DFT (PBEsol) gives zinc- and silicon-codoped wurtzite AlN, with 25% and 25% of cation sites occupied, respectively (stress-free, one quasi-random Al24Zn12Si12N48 cell, uniform polarization reversal through the layered hexagonal structure) (remark: the same calculation in r2SCAN+rVV10 missed its lab check; real films switch at far lower fields) an intrinsic coercive field from the maximum slope of the switching path, forward of 41.2 MV/cm and an ideal coercive field from the steepest point of the switching energy profile, backward of 39.4 MV/cm.
DFT (PBEsol) predicts that the band of the bend of OH bonded to Si (mixed with the Si-O stretch of OH bonded to Si; the lower in wavenumber of 2 such; 3 modes per cell) at the reacting site before the step O-H* + Si(nPr)Cl3 → O-SiCl3* + C3H8 on α-cristobalite SiO2(101) with 4.9 single silanols per nm² (1.6 nm² cell) (remark: not checked against measurements) has an IR intensity per cell with the field normal to the surface of 180 km/mol.
RPBE//r2SCAN+rVV10 gives the reaction AsH3(g) → AsH2* + H* (dissociative adsorption) at the two atoms of one dimer (bare Si and bare Si) on clean strained Si(001)-(2×1), ε$_{∥}$ = +3.0% (2.51 nm² cell) (remark: not checked against measurements) a ΔE$_{ads}$ before reaction (negative if bound) of -0.46 eV and an energy of the product relative to the separated reactants of -1.97 eV.
TASK on r2SCAN geometries predicts that 4H-SiC (space group P6₃mc) in which In replaces 2.78% of the C atoms (1.3×10²¹ cm⁻³) (periodic array of neutral dopants, site beside 4 Si (hexagonal), at the undoped r2SCAN lattice, site symmetry 3m, no spin-orbit coupling) (remark: not checked against measurements; another form is close in energy, and other methods may prefer it) has a theoretical mean energy of the second-lowest majority-spin impurity band in the gap (above the valence band edge) of 1.51 eV, a theoretical bottom of the second-lowest majority-spin impurity band in the gap (above the valence band edge) of 1.31 eV, a theoretical top of the second-lowest majority-spin impurity band in the gap (above the valence band edge) of 2.22 eV, a filling of the second-lowest majority-spin impurity band in the gap of 97 %, a share on In of the second-lowest majority-spin impurity band in the gap of 32 % and a fraction of the second-lowest majority-spin in-gap impurity band localized on the neighbors of In of 25 %.
RPBE at r2SCAN's lattice predicts that C at the O position (CO) in baddeleyite (ZrO$_{2}$) (charge +3, at a 3-fold site of O, C1 symmetry, local vibrational mode: the highest of 2) (remark: its lab check passed, but had no case like this) has a vibrational frequency in the harmonic approximation of 1011 cm⁻¹.
LAK + Boltzmann transport with a constant mean free path gives YNb6Sn6 [P6/mmm] (r2SCAN structure) (remark: the same calculation in r2SCAN missed its lab check) an ordinary Hall coefficient for B ∥ a and ω$_{cτ}$ ≪ 1 at 295 K (R$_{H}$ < 0 for electrons) of 3.83 ×10⁻¹⁰ m³/C, an ordinary weak-field Hall coefficient at 295 K with the field along the c axis (negative for electron-like carriers) of 28.9 ×10⁻¹⁰ m³/C and a 295 K ordinary Hall coeff. (low field, avg. over directions, − for electrons, + for holes) of 12.2 ×10⁻¹⁰ m³/C.
transition-state theory on optB88-vdW//r2SCAN+rVV10 predicts that the reaction O-H* + Hf(OtBu)4 → O-Hf(OtBu)3* + tBuOH (Hf(OtBu)4 = tetrakis(tert-butoxo)hafnium) on OH-terminated amorphous Al$_{2}$O$_{3}$ (7.2 OH nm⁻²) (2.22 nm² cell, gas at 10 Pa) (remark: r2SCAN+rVV10 missed its lab check on sticking probabilities; an approximate top, which may be no true saddle; includes a surface proton's move; one patch of a glass that a learned potential made; other bonds change too; the slab has a lower form) has an activation energy of the reaction from the adsorbed state, from the local Arrhenius slope at 250 °C of 0.21 eV and a log10 of the first-order rate constant for reaction of the adsorbed species, in s⁻¹, at 250 °C of 10.3.
DFT (r2SCAN) predicts that S_Sb at the (111) CTB in cubic GaSb [F$\bar{4}$3m, #216] (a rotation twin, charge +1) has a Bader charge on S at the site closest to the fault plane of -0.94 e, a nearest-neighbour distance of S at the site closest to the fault plane of 2.546 Å, a sulfur Bader net charge away from the fault (bulk-like site) of -0.94 e and a d$_{NN}$(S) far from the fault of 2.546 Å.
r2SCAN-D4/SMD//B3LYP-D4 with no outer waters predicts that the aqueous conversion of [Cu(C3H2O4)(H2O)2]⁻ (T-shaped, singlet, ligand bound by 1 carboxyl O) to [Cu(C3H3O4)(OH)]⁻ (linear, singlet, ligand bound by 1 carboxyl O, protonated at carboxyl O) (balanced by liquid water; ligand, in any protonation state: malonate) (remark: not checked against measurements) has a standard Gibbs energy change at 25 °C of -8.8 kJ/mol.
a collision-limit estimate on r2SCAN-D4//PBE0-D3(BJ) with Lindemann falloff predicts that the gas-phase reaction Al(CH3CH(CH2)CH3)2(MeCp) → Al(CH3CH(CH2)CH3)(CH3CHCH2)(MeCp) + CH3 (remark: not checked against measurements) has an upper bound on the rate constant as log10(k/s⁻¹), 300 °C, 100 Pa N$_{2}$ of -7.5.
PBE0-D3(BJ)//ωB97X-D3(BJ) predicts that the loss of Cl⁻ from TaCl$_{4}$(OH) on gas-phase electron attachment to leave neutral TaCl$_{3}$(OH) (remark: not checked against measurements) has a thermochemical onset at 0 K of 0.31 eV.
PBEsol + non-self-consistent spin-orbit coupling on rescaled r2SCAN geometries gives a free-standing 0.5 nm thick (100) film of Nb [Im-3m] (3 atomic layers, 300 K, current along [001]) (remark: not checked against measurements) a ballistic conductance per unit width of 6.89 G₀/nm, a G$_{ballistic}$/A of 1.08 ×10¹⁵ S/m², a ballistic conductance per unit area relative to bulk of 0.549 and a conductivity ratio σ/σ$_{bulk}$ assuming equal, constant relaxation times of 0.509.
r2SCAN+rVV10//rev-vdW-DF2 predicts that TiCl$_{4}$ adsorbed on TiN(100) exposing both N and Ti atoms (remark: the same calculation in rev-vdW-DF2 missed its lab check) has an E$_{ads}$ (negative if bound) of -4.39 eV and a formation energy (reference species: Ti(s), HCl(g), H$_{2}$(g)) of -9.43 eV.
transition-state theory on optB88-vdW//r2SCAN+rVV10 predicts that tricarbonyl(trimethylenemethane)ruthenium adsorbed on a full inhibitor layer of 3-hexyne (bound by hexyne → C6H9* + H*; 2.6 per nm²), less one molecule per cell, on clean C54-TiSi$_{2}$(001) surface (1.57 nm² cell) (remark: not checked against measurements; the slab has a lower form; with estimated vibrations) has an activation energy for molecular desorption from the Arrhenius equation at 250 °C of 1.08 eV, a log10 k$_{des}$ (k$_{des}$ in s⁻¹) for desorption of the intact molecule at 150 °C of 6.4, a log10 k$_{des}$ (k$_{des}$ in s⁻¹) for desorption of the intact molecule at 250 °C of 8.8 and a log10 k$_{des}$ (k$_{des}$ in s⁻¹) for desorption of the intact molecule at 350 °C of 10.5.
HISS + transition-state theory with a kT/h prefactor gives a regular Zn-O bond near the interface of amorphous Al2O3 on amorphous InGaZn4O7 (0.2 Å into the amorphous Al2O3 from interface 1, total charge 0, reaction: among the atoms of Zn-O + HF, a step that breaks Zn-O, O-H, O-Al, Al-O, Al-O, Al-O, Al-O and F-H and forms Ga-O, O-Al, O-Al, O-Al, Al-O, Al-F, Al-O, Al-O, Al-O, Al-F, Al-O and O-H) (remark: one path at one site in one model; a more direct path may be much lower; an end point may not be fully relaxed; may include a change elsewhere in the stack; more than one step, with one saddle converged; the products have a lower arrangement; not checked against measurements) a log10(k$_{reverse}$ [s⁻¹]) at 125 °C, incl. ZPE of 0.9 and a log10(k$_{reverse}$ [s⁻¹]) at 400 °C, incl. ZPE of 6.0.
rev-vdW-DF2 gives the surface reaction SiClN(CH$_{3}$)$_{2}$* → SiN(CH$_{3}$)$_{2}$* + Cl* on the Si-terminated IrSi(011) surface (axes b < a < c) (remark: this method missed its lab check) an activation barrier relative to the adsorbed reactant of 0.69 eV.